r²SCAN run on Mn3IrH (space group P63/mmc) finished: crystal density = 10.32 g cm⁻³, energy relative to competing phases = 21 meV atom⁻¹, cohesive energy Ec = 4.10 eV/atom, total DOS at the Fermi energy = 0.50 per eV per atom
r2SCAN+rVV10 run on InAlF4 (space group P4/mbm) finished: crystal density = 4.50 g cm⁻³, energy relative to competing phases = 42 meV atom⁻¹, cohesive energy Ec = 4.85 eV/atom
GGA-PBE run on DyReB3 (space group P21/m) finished: crystal density = 11.32 g cm⁻³, energy relative to competing phases = 40 meV atom⁻¹, total DOS at the Fermi energy = 0.32 per eV per atom
GGA-PBEsol run on BaZnS2 (space group Pnma) finished: crystal density = 4.62 g cm⁻³
r²SCAN run on Ca2YN2 (space group P63/mmc) finished: crystal density = 3.25 g cm⁻³, cohesive energy Ec = 4.88 eV/atom, total DOS at the Fermi energy = 0.144 per eV per atom
r2SCAN+D4 run on VO(PO4)·H2O (space group P21) finished: crystal density = 2.65 g cm⁻³, energy relative to competing phases = 26 meV atom⁻¹
r²SCAN run on Mn3Ni8Cu2Ga3 (space group P4/mmm) finished: crystal density = 8.61 g cm⁻³, cohesive energy Ec = 4.23 eV/atom, total DOS at the Fermi energy = 0.411 per eV per atom
r²SCAN run on NiIr5Si4 (space group P-3m1) finished: crystal density = 13.65 g cm⁻³, energy relative to competing phases = 27 meV atom⁻¹, cohesive energy Ec = 6.53 eV/atom, total DOS at the Fermi energy = 0.18 per eV per atom
r²SCAN run on CaTaBO5 (space group C2/c) finished: crystal density = 5.86 g cm⁻³, energy relative to competing phases = 89 meV atom⁻¹, cohesive energy Ec = 6.85 eV/atom
r2SCAN+rVV10 run on zincblende magnesium selenide finished: crystal density = 3.30 g cm⁻³, energy relative to competing phases = 19 meV atom⁻¹, cohesive energy Ec = 3.71 eV/atom; vs expt.: MgSe (phase not stated): density 4.21 g/cm³, cohesive energy 662 kJ/mol (heats of formation)
r²SCAN run on LiBeF3 (lithium trifluoroberyllate) (space group R-3c) finished: crystal density = 2.61 g cm⁻³, energy relative to competing phases = 84 meV atom⁻¹, cohesive energy Ec = 4.90 eV/atom
r2SCAN+U run on Fr2KMnO4 (space group P21/m) finished: crystal density = 5.65 g cm⁻³, energy relative to competing phases = -33 meV atom⁻¹
GGA-PBE run on FeBeB4 (space group F-43m) finished: crystal density = 4.62 g cm⁻³, energy relative to competing phases = 377 meV atom⁻¹, cohesive energy Ec = 5.39 eV/atom, total DOS at the Fermi energy = 0.30 per eV per atom
GGA-PBE run on Hf2Re (space group P63/mmc) finished: crystal density = 15.50 g cm⁻³, energy relative to competing phases = 321 meV atom⁻¹, cohesive energy Ec = 6.79 eV/atom, total DOS at the Fermi energy = 1.48 per eV per atom
r2SCAN+D4 run on N3S3F3 (space group R-3) finished: crystal density = 2.37 g cm⁻³, energy relative to competing phases = 393 meV atom⁻¹; vs expt.: N3S3F3 (tetragonal, P-421c): density 2.326 g/cm³ (293 K)
r²SCAN run on Ca2HgGe (space group Fm-3m) finished: crystal density = 5.82 g cm⁻³, energy relative to competing phases = 9 meV atom⁻¹, cohesive energy Ec = 2.80 eV/atom